DFT results

Within WC, K substituting for La in LaVGe3 (P63/mmc) (1 in 6) (remark: doubtful: it includes the strain energy of another functional's geometry) is found to have a substitution energy E_sub of 2.39 eV.
Within GGA-PBEsol, orthorhombic Ag₂Cd (Immm, No. 71) is found to have a density of states N(E) averaged over approximately EF ± 0.2 eV of 0.297 states/eV per atom and a Fermi-surface average of vF of 13.13 10⁵ m/s.
Within PW91, monoclinic SnGeBi₂Sb₂Te₈ (P2, No. 3) (remark: doubtful: it includes the strain energy of another functional's geometry) is found to have a GeBiSbTe₄–SnBiSbTe₄ mixing energy (P2 endmembers as reference) of 2.602 meV per atom.
The point defect Cd_Ga (site 2 of 3) in monoclinic ordered Ga₀.₇₅Al₀.₂₅N (Pm, No. 6) (site fraction 1/12) was studied in GGA-PBE (remark: doubtful: the moment doesn't fit the electron count, so bands are partly filled on this k-mesh), where its net magnetic moment of the simulation cell (spin only) equals 0.818 μB and its maximum local spin moment equals 0.179 μB.